| formula | case | method | remark | result |
|---|---|---|---|---|
| near-interface V_C at the polar faces of 4H-SiC under nitrided SiO2 | 3.8 Å into the 4H-SiC from interface 1, the Si face, (0001), of 4H-SiC against nitrided SiO2, at a site bonded to 4 Si, Fermi level at the VBM of 4H-SiC, against graphite | HISS | one site in one model; not checked against measurements | formation energy (charge +2) 1.51 eV; formation energy (charge +1) 3.31 eV; formation energy (charge 0) 5.26 eV; formation energy (charge -1) 8.37 eV; formation energy (charge -2) 11.22 eV |
| Ru(cyclo[C(CH2CH2)CHCHCHCHCH])/Ru(10-15) with a preadsorbed O coverage of 13.3 atoms nm⁻² | 1.35 nm² of surface per periodic cell | rev-vdW-DF2 | this method missed its lab check on clean surfaces; the layer rearranges into a higher form than its reference, and a lower one may exist; the search may have missed a lower arrangement of the layer | formation energy (against Ru(s), CH4(g) and H2(g)) 7.62 eV; change in adsorption energy from the clean surface (positive if weaker) 2.33 eV |
| SiH2CH3 adsorbate on Si-terminated Mo3Si(110) bearing 17.7 F atoms nm⁻² | 1.35 nm² of surface per periodic cell | r2SCAN+rVV10//rev-vdW-DF2 | the same calculation in rev-vdW-DF2 missed its lab check on clean surfaces; the surface itself rearranges; the layer rearranges into a higher form than its reference, and a lower one may exist; an adsorbed state may be short-lived | formation energy (against CH4(g), SiH4(g) and H2(g)) 1.56 eV; change in adsorption energy from the clean surface (positive if weaker) 2.76 eV |
| O-site F dopant in amorphous InGaZnO (In/Ga/Zn = 2/3/1) | at an O site with original bond lengths of 1.86 and 1.87 Å (Ga–O) and 2.30 Å (In–O), E_F at the CBM, relative to ½F2 and ½O2 | r2SCAN meta-GGA | a learned potential made the glass; not checked against measurements; one site in one model; includes a lasting rearrangement of the glass | formation energy (charge +1) -0.94 eV |
| oxygen interstitial near the heterointerface of an amorphous Al2O3 film on amorphous InGaZn4O7 | on the a-Al2O3 side, 5.4 Å from interface 2, bonds: 1 O at charge +2, 4 Al at charge -2, Fermi level at the valence band maximum of a-InGaZn4O7, chemical potential from O2 molecules | HISS | one site in one model; its depth differs with its charge; not checked against measurements | formation energy (charge +1) -0.45 eV |
| V_Ga near the interface of pseudomorphic Al0.5Ga0.5N on GaN(0001) | GaN side of interface 1, 3.6 Å in, Ga-face GaN(0001) in contact with Al0.5Ga0.5N, bonded to 4 N, E_F at VBM of GaN, against α-Ga | r2SCAN meta-GGA | one site in one model; the defect moves or rebonds away from this site; includes a wider rearrangement of the stack; not checked against measurements | formation energy (charge +4) 7.51 eV |
| V_Al near the interfaces of Si3N4 on polar-terminated Al0.25Ga0.75N | 3.2 Å into the Al0.25Ga0.75N from interface 1, the metal face, (0001), of Al0.25Ga0.75N against Si3N4, at a site bonded to 4 N, Fermi level at the VBM of Al0.25Ga0.75N, against fcc Al | HISS | one site in one model; a broken-symmetry spin state; a hybrid's energy for a metal is a doubtful reference; not checked against measurements | formation energy (charge +1) 8.15 eV |
| a Ga vacancy near the interface of SiO2 on the polar faces of Al0.25Ga0.75N | 3.2 Å into the Al0.25Ga0.75N from interface 1, the metal face, (0001), of Al0.25Ga0.75N against SiO2, at a site bonded to 4 N, Fermi level at the VBM of Al0.25Ga0.75N, against α-Ga | HSE06 hybrid DFT | one site in one model; a broken-symmetry spin state; a hybrid's energy for a metal is a doubtful reference; not checked against measurements | formation energy (charge +1) 6.75 eV |
| an O vacancy near the interface of HfSiO4 on Si(001) | 5.6 Å into the amorphous HfSiO4 from interface 1, the upper (001) face of Si against HfSiO4, at a site bonded to 1 Hf + 1 Si, Fermi level at the VBM of Si, against O2 molecules | r2SCAN meta-GGA | one site in one model; not checked against measurements | formation energy (charge +1) 6.30 eV; formation energy (charge 0) 5.84 eV |
| Ni(cyclo[CCHCHCHCH])Cp adsorbed on Al-terminated Ni2Al3(10-11) | - | r2SCAN+rVV10//rev-vdW-DF2 | the same calculation in rev-vdW-DF2 missed its lab check | formation energy (against Ni(s), CH4(g) and H2(g)) 10.46 eV |
| substitutional As on the Ga site near the interface of HfO2 on GaAs(110) | 4.9 Å into the GaAs from interface 2, the lower (110) face of GaAs against HfO2, at a site bonded to 4 As, Fermi level at the VBM of GaAs, against grey As and α-Ga | HISS | one site in one model; a hybrid's energy for a metal is a doubtful reference; not checked against measurements | formation energy (charge +2) 1.41 eV; formation energy (charge +1) 1.85 eV; formation energy (charge 0) 2.69 eV; formation energy (charge -1) 4.48 eV; formation energy (charge -2) 5.61 eV |
| near-interface V_O, monoclinic ZrO2(001) on amorphous SiO2 | 3.5 Å into the amorphous SiO2 from interface 2, at a site bonded to 2 Si, Fermi level at the VBM of monoclinic ZrO2, against O2 molecules | HSE06 hybrid DFT | one site in one model; a nearby site is lower; a lower state of another sort isn't counted; includes a wider rearrangement of the stack; not checked against measurements | formation energy (charge +2) 0.77 eV |
| one Cl atom replacing one O atom in amorphous Ga-Zn oxide (Ga:Zn atomic ratio 1:2) | O site with Ga–O = 1.85 Å and Zn–O = 2.01, 2.01, 2.10 Å before defect formation, E_F = E_CBM, chemical potentials from ½Cl2 and ½O2 | HISS | a learned potential made the glass; not checked against measurements; one site in one model; may include the glass's own relaxation; the ion has left its site, so it's more like an interstitial near a neutral vacancy | formation energy (charge -1) 2.06 eV |
| interstitial O near the interface of GeO2 on Ge(001) | 5.2 Å into the amorphous GeO2 from interface 1, bonded to 1 Ge + 1 O at charge 0, bonded to 2 Ge at charge -2, Fermi level at the VBM of Ge, against O2 molecules | HSE06 hybrid DFT | one site in one model; not checked against measurements | formation energy (charge 0) 0.95 eV |
| SiICH3 surface species on tetragonal MoSi2(110) with Mo and Si in the outermost layer | - | r2SCAN+rVV10//rev-vdW-DF2 | the same calculation in rev-vdW-DF2 missed its lab check; some starts fell apart, so it may be short-lived | formation energy (against CH4(g), SiH4(g), HI(g) and H2(g)) -1.78 eV |
| c-CCH2CH2CCHCH2CHCH/Ir(100) | - | RPBE//rev-vdW-DF2 | the same calculation in rev-vdW-DF2 missed its lab check | formation energy (against CH4(g) and H2(g)) 9.27 eV |
| CH3N at Al-terminated ZrAl3(110) (D0₂₃ phase) | - | optB88-vdW//rev-vdW-DF2 | the same calculation in rev-vdW-DF2 missed its lab check | formation energy (against CH4(g), NH3(g) and H2(g)) -0.25 eV |
| N on O's site near the interface of amorphous HfO2 on amorphous InGa3Zn2O8 | 1.1 Å into the amorphous HfO2 from interface 1, at a site bonded to 3 Hf, Fermi level at the VBM of amorphous InGa3Zn2O8, against N2 molecules and O2 molecules | HSE06 hybrid DFT | one site in one model; includes a wider rearrangement of the stack; not converged with the cell's size; not checked against measurements | formation energy (charge +5) -7.17 eV; formation energy (charge +4) -5.06 eV; formation energy (charge +3) -2.29 eV; formation energy (charge +2) 0.49 eV; formation energy (charge +1) 2.89 eV |
| SiH2CH3 adsorbed on Ni/Si-terminated NiSi(111) precovered with 1.7 CH2CHCH2 per nm² | 1.16 nm² cell | r2SCAN+rVV10//rev-vdW-DF2 | the same calculation in rev-vdW-DF2 missed its lab check on clean surfaces | formation energy (against CH4(g), SiH4(g) and H2(g)) -0.77 eV; change in adsorption energy from the clean surface (positive if weaker) 0.04 eV |
| nitrogen interstitial near the heterointerface of an amorphous SiO2 film on amorphous InGaZnO4 | 1.8 Å into the amorphous InGaZnO4 from interface 2, bonded to 1 Ga + 2 O at charge +3, bonded to 1 In + 1 O + 1 Si + 1 Zn at charge -1, Fermi level at the VBM of amorphous InGaZnO4, against N2 molecules | HISS | one site in one model; not converged with the cell's size; not checked against measurements | formation energy (charge +3) -2.89 eV; formation energy (charge +2) -1.41 eV |
| SiH3SiH2 adsorbed on Ru/Si-terminated CsCl-type RuSi(110) precovered with 2.1 tmm per nm² | 0.97 nm² cell, tmm: trimethylenemethane | r2SCAN+rVV10//rev-vdW-DF2 | the same calculation in rev-vdW-DF2 missed its lab check on clean surfaces; a bond is so stretched that an adsorbate may be little more than its pieces | formation energy (against SiH4(g) and H2(g)) -2.55 eV |
| Ni(CO)3 on Ni(111) | - | r2SCAN+rVV10//rev-vdW-DF2 | the same calculation in rev-vdW-DF2 missed its lab check; some starts fell apart, so it may be short-lived | formation energy (against Ni(s), CH4(g), H2O(g) and H2(g)) 4.08 eV |
| AlH(CH3) adsorbed on Al-terminated θ-CuAl2(001) precovered with 3.8 (Cp) per nm² | 1.83 nm² of surface per periodic cell | RPBE//rev-vdW-DF2 | the same calculation in rev-vdW-DF2 missed its lab check on clean surfaces; the surface itself rearranges; an adsorbed state may be short-lived; the search may have missed a lower arrangement of the layer | formation energy (against Al(s) and CH4(g)) 2.03 eV |
| SiOCH3 adsorbed on Si-terminated ZrSi2(021) (c < a < b) | - | r2SCAN+rVV10//rev-vdW-DF2 | the same calculation in rev-vdW-DF2 missed its lab check | formation energy (against CH4(g), H2O(g), SiH4(g) and H2(g)) -0.50 eV |